Calculated properties

1. IrF adsorbed on silicon-terminated IrSi(011) (lattice axes b < a < c) with a precoverage of 5.1 F per nm², 1.57 nm² cell: rev-vdW-DF2 (remark: the surface itself rearranges) shortest bond from adsorbate Ir to surface Si 2.33 Å, shortest bond from adsorbate Ir to surface Ir 2.57 Å, Ir-F bond length within the adsorbate 1.90 Å